| Formula | Symmetry | Case | Functional | Result |
|---|---|---|---|---|
| Ag$_2$Cu$_3$Cl$_8$ | C2/m | - | r²SCAN+U | Ag-site V$_{zz}$ 4.87 ×10²¹ V/m²; asymmetry parameter of the electric field gradient at Ag 0.84 |
| Co$_2$RhPt$_9$ | P4/mmm | - | r2SCAN meta-GGA | DOS at the Fermi level 0.91 per eV per atom |
| Sr$_2$CuAu$_3$Zn$_4$ | P$\bar{4}$m2 | - | r2SCAN meta-GGA | average Bader volume of Sr 19.1 Å^3; average Bader volume of Cu 18.6 Å^3; average Bader volume of Au 28.2 Å^3; average Bader volume of Zn 16.3 Å^3 |
| Y$_6$CrSi$_2$S$_{14}$ | P1 | - | r2SCAN meta-GGA | stiffness coefficient c$_{11}$ 84.0 GPa; stiffness coefficient c$_{12}$ 58.8 GPa; stiffness coefficient c$_{13}$ 57.4 GPa; stiffness coefficient c$_{22}$ 125 GPa; stiffness coefficient c$_{23}$ 43.4 GPa; stiffness coefficient c$_{33}$ 122 GPa |
| NbRhPtCu | I$\bar{4}$m2 | - | r2SCAN meta-GGA | shortest Nb–Pt distance 2.71 Å; shortest Nb–Rh distance 2.71 Å; shortest Rh–Cu distance 2.71 Å |
| NaOs$_2$F$_{11}$ | I4/mcm | osmium-189 Mössbauer spectra | r2SCAN meta-GGA | isomer shift δ at the Os site referred to the iridium-189 source 0.31 mm/s |
| CsBeCrSe3 | Cmcm | - | r²SCAN+rVV10 | effective mass of electrons 0.97 m0 |
| K2HgSnTe4 | I-42m, No. 121 | - | r²SCAN+rVV10 | valence-band hole effective mass within the ab plane 0.63 m0; hole effective mass along c 1.2 m0 |